{"compound": "4H-SiC(000-1):H (one H per top C atom) following adsorption of 6.1 HCl per square nanometre", "system": "removal of one surface atom as CCl4(g), lateral cell area of 0.98 nm²", "method": "RPBE//r²SCAN+rVV10", "remark": "not checked against measurements; a rebuilt layer, which a real surface needn't reach; an upper bound; on the hexagonally stacked one of this polytype's two terraces", "lowest removal energy found among the sites, with any ligands supplied by the surface [eV]": 8.25}
{"compound": "overlayer of Al2O3 on (001)-oriented GaAs terminated by arsenic atoms", "system": "As dangling bond (backed by two Ga and one As) (charge -1; 0.7 Å into the GaAs from the interface; nearest its centre are As at 0.0 Å, As at 2.5 Å and Ga at 2.5 Å) in a stack", "method": "PBEsol on HSE06 geometries", "remark": "atoms' shifts narrowly missed their lab check; one small model of the interface", "defect-induced Al 2p BE shift in the initial-state approximation (one atom, 4.1 Å from the defect center) [eV]": -0.40, "defect-induced Al 2p BE shift in the initial-state approximation (one atom, 4.2 Å from the defect center) [eV]": -0.34}
{"compound": "rock salt Al0.75Sc0.25N with Ca on 8.33% of the cation sites and Hf on 8.33% of the cation sites", "system": "stress-free, one quasi-random Al28Sc12Hf4Ca4N48 cell", "method": "r²SCAN+rVV10", "average effective coordination number of Al": 5.5, "average length of bonds to Al [Å]": 2.070, "average effective coordination number of Sc": 5.8, "average length of bonds to Sc [Å]": 2.190, "average effective coordination number of Ca": 5.8, "average length of bonds to Ca [Å]": 2.297}
{"compound": "Pca2_1 Hf0.5Zr0.5O2(111) ferroelectric capacitor with Ir(111) electrodes under short-circuit boundary conditions", "system": "6 cation planes thick, ordered alloy, fcc Ir strained to fit the film, abrupt single-domain model, polarization counted from cubic fluorite, with 1/2 O added and 1/2 H added for each outermost cation at its top interface, at the top electrode", "method": "TASK on r²SCAN+rVV10 geometries", "remark": "the same calculation in r2SCAN+rVV10 missed its lab check; includes any change in the interface's bonding", "change in electron barrier height on polarisation reversal (pointing away from the electrode minus towards it) [eV]": -0.36}